[r2SCAN meta-GGA] Mn at a Σ = 5 (001) twist boundary in bcc Mo, substituting for Mo 0.4 Å from the boundary plane, one solute atom per 0.99 nm² (remark: this method missed its lab check): segregation energy ΔE_seg from a bulk Mo substitutional site (negative if bound) = -0.45 eV